Calculated properties

Calculations on an O vacancy with added 2 H near the interface of amorphous SiO2 on amorphous InGaZnO4 (0.7 Å into the amorphous InGaZnO4 from interface 2) with DFT-r2SCAN (remark: one site in one model; not checked against measurements) yield a binding energy (positive if bound) relative to 2 free H atoms (charge 0 before and after) of 5.45 eV.
With DFT-HSE06, we obtain for near-interfacial V_O defect containing 2 added H atoms, a-Al2O3 on a-InGaZn4O7 (0.2 Å into the amorphous Al2O3 from interface 1) (remark: one site in one model; not checked against measurements) a binding energy (positive if bound) relative to 2 free H atoms (charge 0 before and after) of 4.75 eV.